Computed values

chalcopyrite MgSiN2 (space group I-42d, tetragonal), neutral magnesium vacancy, 32-atom cell
functional: DFT-r2SCAN
net spin magnetic moment per cell: 2 μ_B
highest spin moment of any atom: 0.339 μ_B

tetragonal FeCo3(110) surface (space group P4/mmm, tetragonal), 3.5 Å film
functional: DFT-PBE
surface energy per unit area: 2.39 J/m2